Simulation summary

At the r2SCAN+D3(BJ)-ATM level, monoclinic Hf3SSe5 (Cm) (remark: doubtful) shows a mean electron effective mass of 0.47 m_e. At the vdW-DF-C09 level, YCl (R-3m) shows a formation energy of -1.73 eV/atom. According to HSE06 hybrid DFT, a monoclinic Ge2BiSbTe5(010) slab (Cm) (9.1 Å film) (remark: doubtful) has an electron affinity of 4.47 eV. According to GFN1-xTB (tight binding), a sheet of Mo2Se3S (remark: doubtful: the cell and its end members may not have kept one structure) has an energy of mixing from MoS2 and MoSe2 as such sheets of -1.777 meV/atom.